First-principles data

Formula, Space group, System, Theory, Result
As2Fe2SeTe, #2, -, HSE06, energy of mixing from FeAsTe and FeAsSe in the P21/c structure 21.40 meV/atom
HfTi3C2N2, P4mm, "V substituting for Ti (site 1 of 3), 1 in 12", TASK, density of states within about 0.4 eV of the Fermi level 0.254 states/eV per atom; spin polarisation near the Fermi level -1.76 %; net spin moment of the cell 1.344 μB; largest spin moment on one atom 2.007 μB
Cd3HgS4, #6, "manganese incorporated on the cadmium sublattice (Mn_Cd) (site 2 of 3), 1/12 substitution", DD-PBE0, calculated widest gap near the Fermi level 1.661 eV; calculated gap between filled and empty levels 1.661 eV; net spin moment of the cell 5 μB; largest spin moment on one atom 4.404 μB
Ga4IrZn, #140, "neutral zinc vacancy defect (v_Zn), 24-atom cell, μi = μi(pure element)", PBEsol, formation energy 0.90 eV
TiW2, #139, "(110) facet, film 11.1 angstroms in thickness", PBEsol, density of states within about 0.2 eV of the Fermi level 0.937 states/eV per atom
Ge2HfRh3, #194, "niobium incorporated on the hafnium sublattice (Nb_Hf), 1/6 substitution", HSE06, density of states within about 0.4 eV of the Fermi level 0.215 states/eV per atom
strontium copper oxychloride (Sr2CuO2Cl2), #139, "neutral chlorine vacancy defect (v_Cl), 35-atom cell, μi = μi(pure element)", MACE-MPA-0 (machine-learned potential), formation energy 2.78 eV
MgRh2Pt, P4/mmm, "Cd substituting for Mg, 1 in 8", PBEsol, substitution energy 1.26 eV
Cr2W, #227, "titanium incorporated on the chromium sublattice (Ti_Cr), 1/16 substitution", HSE03, density of states within about 0.4 eV of the Fermi level 0.887 states/eV per atom
Hf3O8Ti, #215, "neutral interstitial hafnium (Hf_i), simulation box of 24 atoms", HSE06, calculated widest gap near the Fermi level 3.417 eV; calculated gap between filled and empty levels 0.961 eV
RuSn2, #140, "tungsten incorporated on the tin sublattice (W_Sn), 25% W doping", r2SCAN+rVV10, density of states within about 0.4 eV of the Fermi level 0.544 states/eV per atom
CF2N2Sr2, #164, "(11-20) facet, film 10.0 angstroms in thickness", HISS, ionization potential 5.04 eV
CrRu2, #62, "(100) facet, film 10.3 angstroms in thickness", PET-OMat-S (machine-learned potential), surface energy 2.82 J/m²
InS3Sc, #11, "two-dimensional crystal, 2 layers thick", rVV10, hole mass (harmonic mean over directions) 1.579 m_e
Ir3Nb, #221, "tantalum incorporated on the iridium sublattice (Ta_Ir), 1/24 substitution", HSE06, substitution energy 0.89 eV
BeHg4Te5, Cm, "(010) surface, 4.5 Å film", PBEsol, electron affinity 3.60 eV